Computed values

hexagonal lithium arsenide (P63/mmc) was studied in evGW0 from PBE, where its Eg^dir (evGW₀) equals 2.92 eV. Within HSE06 hybrid DFT, Cs2CuAuI6 (I4/mmm) is found to have a theoretical band-gap energy of 1.27 eV. Within HSE06 hybrid DFT, monoclinic KLuTiO4 (P21/m) is found to have an enthalpy of formation of -3.05 eV/atom. Within r2SCAN+U, FeClF (P42/mmc) is found to have an atomic volume of 17.1 Å3/atom.